Ag3CuIn8 (P422), neutral silver-site vacancy (site 3 of 3), 24-atom cell by r2SCAN+SOC => DOS near EF (about ±0.4 eV) 0.387 states/eV per atom
CrSi4P4 (P1), sulfur atom occupying a phosphorus lattice site (site 1 of 4), 1 in 16 by PBEsol (remark: doubtful: the average over energy may be far from the value at the Fermi level itself, and can even change the other way) => degree of spin polarisation around EF -77.90 %
Ti2VSi2 (P4/mbm), (100) face, 12.9 Å film by PBEsol => net spin moment 0.2 μ_B/atom
Sc2As (P4/nmm) by MACE-MPA-0 (machine-learned potential) (remark: without LO-TO splitting) => highest phonon wavenumber at q = 0 (without LO–TO splitting) 280 1/cm